Computed values

PBEsol on r2SCAN+rVV10 geometries gives an m-ZrO<sub>2</sub> (110) slab in vacuum (P21/c, 4 cation layers) (uncovered surfaces) (remark: not checked against measurements) a γ<sub>surf</sub> (mean of both faces) of 1.31 J m⁻², a ΔE vs. bulk monoclinic (P21/c) of 787.3 meV per cation and a size of the vacuum-level shift from one face to the other of 0.00 eV. PBEsol on r2SCAN+rVV10 geometries predicts that an m-HfO<sub>2</sub> (-111) slab in vacuum (P21/c, 5 cation layers) (H<sub>2</sub>O adsorbed on both faces, 1 per 44 Å² on each) (remark: the same calculation in r2SCAN+rVV10 missed its lab check) has a γ<sub>surf</sub> (mean of both faces, relative to the crystal and free H2O at 0 K) of 0.64 J m⁻² and a [E(slab + n H<sub>2</sub>O) − E(bare slab) − n E(H<sub>2</sub>O)]/n of -1.453 eV. LDA on r2SCAN+rVV10 geometries gives an m-Hf<sub>0.5</sub>Zr<sub>0.5</sub>O<sub>2</sub> (111) slab in vacuum (P21/c, 5 cation layers) (Hf/Zr in alternate layers, double-sided adsorption, 3 NH<sub>3</sub> per side, cell area 49 Å²) (remark: not checked against measurements) a γ<sub>surf</sub> (mean of both faces, relative to the crystal and free NH3 at 0 K) of 0.22 J m⁻², an energy measured from the monoclinic (P21/c) bulk and a reservoir of free NH<sub>3</sub> at 0 K of 68.2 meV per cation and a [E(slab + n NH<sub>3</sub>) − E(bare slab) − n E(NH<sub>3</sub>)]/n of -1.381 eV.